Computed values

With PBEsol, we obtain for a 2D sheet of WSSe a VBM depth below vacuum of 5.38 eV.
With PBEsol, we obtain for a 2D sheet of CuInP2Se6 a VBM depth below vacuum of 5.04 eV.
With r2SCAN+rVV10, we obtain for a 2D sheet of ScTeCl a VBM depth below vacuum of 7.26 eV.
Calculations on a 2D sheet of HfSSe with HSE06 yield a VBM depth below vacuum of 6.35 eV.
With PBE+D3, we obtain for a 2D sheet of ordered In0.75Ga0.25S (+0.5% in-plane biaxial strain) (remark: doubtful) a VBM depth below vacuum of 6.33 eV.
With r2SCAN, we obtain for a 2D sheet of HfSnSSe3 (+1.5% in-plane biaxial strain) a VBM depth below vacuum of 6.42 eV.
Calculations on a 2D sheet of AuHO2 with PBE (remark: doubtful) yield a VBM depth below vacuum of 6.42 eV.
With LDA, we obtain for a 2D sheet of Cd2ZnCl6 (+2.4% in-plane biaxial strain) a VBM depth below vacuum of 8.03 eV.
With r2SCAN, we obtain for a sheet of AlSe (on the lattice of GaSe) a VBM depth below vacuum of 6.02 eV.
Calculations on a 2D sheet of Bi2Te2S with PBE yield a VBM depth below vacuum of 5.46 eV.
With PBEsol, we obtain for a 2D sheet of HfTiN2Cl2 (remark: doubtful) a VBM depth below vacuum of 6.92 eV.
Calculations on a 2D sheet of TiSnS4 with PBE+SOC yield a VBM depth below vacuum of 6.40 eV.